hcp Ag was studied in WC, where its average DOS within approximately ±0.2 eV of the Fermi level equals 0.283 states/eV per atom and its mean Fermi speed equals 13.46 10⁵ m/s.

Within hybrid DFT (HSE06), CsAuMgTe2 (Cmme, #67) is found to have a cell length a of 6.994 Å, a b lattice parameter of 15.45 Å, a length of lattice vector c of 6.842 Å, a theoretical density of 5.475 g/cm^3, a mean nearest-neighbour distance of 2.921 Å and a shortest Te–X distance (X in the first shell) of 2.595 Å.

Within rev-vdW-DF2+U, spinel MgV2O4 (Fd-3m) (+0.8% uniaxial strain along [001]) (remark: not the ground state) is found to have a calculated E_g of 0.0 eV.

YCu6Sb (P4/mmm, #123) was studied in DFT-PBEsol, where its atomic volume equals 15 A^3/atom.

Within PET-MAD-S 1.6 (machine-learned potential), AgCuIn (I4mm, #107) is found to have a formation energy from the elements of 0.0 eV atom⁻¹.

Within DFT (r2SCAN), ordered Zn0.5Hg0.5O (C2/c, #15) (remark: doubtful) is found to have a static ε_r of 14.

Within HISS, K2TlGaSe6 (Cm, #8) is found to have a calculated E_g of 1.0 eV.

Mo3Co (Pm-3n, #223) was studied in hybrid DFT (HSE06) (remark: doubtful), where its magnetic moment equals 0.7 μ_B/atom.

SnGeSi2O8 (Immm, #71) was studied in DFT-PBEsol, where its transverse acoustic velocity v_T in polycrystalline form equals 5.000 km/s and its elastic Debye temperature θ_D equals 787.4 K.

Al5InAs6 (P-31m, #162) was studied in PET-OMAD-S (machine-learned potential), where its K_0 equals 83 GPa.

Within TM, Pd3Si2 (R-3m, #166) (-2.4% biaxial strain in the (0001) plane) is found to have an average DOS within approximately ±0.2 eV of the Fermi level of 0.456 states/eV per atom and a direction-averaged in-plane stress σ_ip (positive for tension) of -8.180 GPa.

HfZrSe2Te2 (Cm, #8) (+1.5% biaxial strain in the (100) plane) was studied in r2SCAN+D3(BJ), where its maximum first-shell Zr–neighbour separation r_max equals 2.920 Å and its (100) out-of-plane strain equals -0.745 %.